Simulation summary

r2SCAN meta-GGA gives grain boundary diffusion of Ti along the Σ5 (210)[001] symmetric tilt grain boundary in fcc Cu (remark: this method missed its lab check) an E_m of the substitutional Ti–Cu vacancy pair along [001] of 1.02 eV, a Ti interstitial(cy) migration barrier along [001] of 1.43 eV and a Ti interstitial(cy) migration barrier along [1-20] of 1.43 eV.